hydroxylated m-ZrO2(-111) slab carrying 4.5 bridging OH per nm², reaction O-H* + MoO2Cl2 → O-MoOCl2(OH)*, 1.33 nm² surface unit cell, gas-phase pressure of 10 Pa by transition-state theory on optB88-vdW//r²SCAN+rVV10 (remark: r2SCAN+rVV10 missed its lab check on sticking probabilities; includes a rearrangement of the surface; with estimated vibrations) -> log10 of the rate constant of the reaction from the adsorbed state in s⁻¹ (250 °C) 1.6
dissociative electron attachment to gas-phase SnF2(OH)2 yielding F⁻ and SnF(OH)2 by PBE0-D3(BJ)//ωB97X-D3(BJ) (remark: not checked against measurements) -> thermochemical threshold energy at 0 K 1.32 eV
Si(001)-2×1 surface with a single subsurface C atom beneath the reactive site, otherwise clean, reaction SiH3* → SiH2* + H* (decomposition of an adsorbed fragment; the group's H moves to a surface Si atom that is three or more bonds from its site, and its Si atom bonds to a surface Si atom that is two bonds from its site) at the two atoms of one dimer (Si-SiH3 and Si-H), in-plane supercell area 2.36 nm² by r²SCAN+rVV10 (remark: this method missed its lab check on barriers; a state with two lone dangling bonds may have a lower, spin-polarized form; the path was followed in a higher electronic state) -> activation barrier 0.96 eV, reverse barrier 2.24 eV
MoOI2 adsorbed on Mo(110) by RPBE//rev-vdW-DF2 (remark: the same calculation in rev-vdW-DF2 missed its lab check; some starts fell apart, so it may be short-lived) -> adsorption energy (negative if bound) -4.19 eV, formation energy (against Mo(s), HI(g), H2O(g) and H2(g)) -3.76 eV
the gas-phase ion-pair formation e⁻ + AlH(OMe)2 → AlH(OMe)⁺ + OCH3⁻ + e⁻ by PBE0-D3(BJ)//ωB97X-D3(BJ) (remark: not checked against measurements) -> thermochemical threshold energy at 0 K 10.20 eV
amorphous indium-zinc oxide (2:1 In:Zn), O atom (bonded to 4 In; to 3 In without the defect; 3.36 Å from the defect) at interstitial H (charge -1; as a hydroxyl; nearest metals In at 2.5 Å, Zn at 2.6 Å, In at 2.7 Å, In at 2.9 Å and In at 2.9 Å) by r2SCAN (remark: such values missed their lab check; a learned potential made the glass; it may ionize in a larger cell; metals trap two of the electrons, and in HSE06 such forms are almost never as stable as charge +1; includes a lasting rearrangement of the glass) -> quadrupole coupling C_Q of ¹⁷O -3.07 MHz, field-gradient asymmetry η 0.58
hydroxyl-terminated α-Al2O3(0001) at a bridging OH coverage of 15.3 nm⁻², C atom (bonded to 3 F and C) of intact adsorbed CF3COOH, θ = 0.73 nm⁻² by r²SCAN on r²SCAN+rVV10 geometries (remark: partly dissociated, with a bond stretched by over 18%) -> Bader charge of C (ground state) 1.87 e, Bader charge of C (with the core hole, counting its charge) 0.94 e, adsorbate's gain of Bader electrons with the core hole (which overstates the charge transfer) 0.09
hexagonal Al3Y [P63/mmc, hexagonal], 0.2 at.% Al-rich by r²SCAN + transition-state theory with r²SCAN vibrations (remark: this method missed its lab check on diffusion in compounds; a lower path may exist) -> Arrhenius activation energy at 300 °C of the net-transport (not tracer) diffusivity of whole formula units (along c) 3.56 eV, log10 of the net-transport (not tracer) diffusivity of whole formula units in cm²/s at 100 °C (along c) -49.5, log10 of the net-transport (not tracer) diffusivity of whole formula units in cm²/s at 300 °C (along c) -32.8, log10 of the net-transport (not tracer) diffusivity of whole formula units in cm²/s at 400 °C (along c) -28.1, prefactor of the net-transport (not tracer) diffusivity of whole formula units (along c) 0.04 cm²/s, activation volume of the net-transport (not tracer) diffusivity of whole formula units (along c) 1.18 atomic volumes
indium monotelluride-II, structure optimized with r2SCAN by r²SCAN + spin-orbit coupling + Boltzmann transport with a constant mean free path (remark: not checked against measurements; without dispersion, so weakly bound layers or chains may lie too far apart) -> transverse orbital magnetoresistance Δρ/ρ (averaged over three axes, with field times mean free path at 100 T nm) 0.091 %, transverse orbital magnetoresistance Δρ/ρ (averaged over three axes, with field times mean free path at 1000 T nm) 4.2 %, longitudinal orbital magnetoresistance Δρ/ρ (averaged over three axes, with field times mean free path at 100 T nm) 0.025 %, longitudinal orbital magnetoresistance Δρ/ρ (averaged over three axes, with field times mean free path at 1000 T nm) 1.7 %
samarium-doped Hf0.5Zr0.5O2 in the polar Pca2_1 phase, Sm on 6.25% of cation sites with compensating V_O on 1.56% of O sites, stress-free, one Hf15Zr15Sm2O63 SQS, homogeneous ferroelectric reversal along the tetragonal-mediated path by r2SCAN (remark: not checked against measurements; the tetragonal structure is distorted) -> switching barrier 52.0 meV per formula unit, energy of the reversed state relative to the start, with the dopants left in place 26.4 meV per formula unit, spontaneous polarization (half the charge switched along c) 46.6 μC/cm²
reaction Co(CH2CHCH2)* → Co* + CH2CHCH2* on Co/Si-terminated CoSi(100) precovered with 15.4 Si per nm², slab cell with a surface area of 1.17 nm² by RPBE//rev-vdW-DF2 (remark: the surface itself rearranges; the layer rearranges into a higher form than its reference, and a lower one may exist) -> activation barrier from the adsorbed reactant 0.85 eV, reverse activation barrier from the separately adsorbed products 1.61 eV, energy of the transition state less that on the clean surface, both relative to the gas -1.20 eV
bare W(110), reaction Mo(cht)(CO)3 → C10H7MoO3* + H* (by C-H scission; Mo(cht)(CO)3 = tricarbonyl(cycloheptatriene)molybdenum) at a full inhibitor layer of aniline (bound by aniline → C6H6N* + ½ H2; 2.0 per nm²), less one molecule per cell,, 1.48 nm² cell by r²SCAN+rVV10 -> Bader charge of the reacting W atom at the transition state 0.24 e, Bader charge of the reacting C atom at the transition state -0.40 e, Bader charge of the reacting H atom at the transition state -0.15 e